We ran TASK on an O vacancy with added NH near the interface of SiO2 on the polar faces of 4H-SiC (0.7 Å into a-SiO2 from interface 2 (a-SiO2 on C-face (000-1) 4H-SiC)) (remark: one site in one model; one charge is only metastable; the passivant doesn't stay bonded at the defect; the same calculation in HSE06 missed its lab check) and found that its thermodynamic charge-state transition energy (+2/+1) measured from the valence band top of 4H-SiC is -1.90 eV.